Simulation summary

[optB88-vdW//rev-vdW-DF2] the reaction Ir(MeCp)(cod)* → Ir(cyclo[CCH2CH2CHCHCH2CH2CH])(MeCp)* + H* on Ir(211), cod: 1,5-cyclooctadiene (remark: the same calculation in rev-vdW-DF2 missed its lab check; an adsorbate's ring lies on the surface, and has nearly left its metal): activation energy from the adsorbed reactant = 0.44 eV